According to DFT-r2SCAN, TiMn4In (F-43m) (remark: doubtful) has a second-order elastic constant C44 of 57.32 GPa, a largest local spin magnetic moment μ_spin of 3.749 Bohr magnetons, a Poisson's ratio ν_H in the Hill approximation of 0.245, a v_L (polycrystal) of 4.984 km s⁻¹, a polycrystalline shear wave velocity of 2.897 km s⁻¹ and an elastic Debye temperature θ_D of 374.0 K.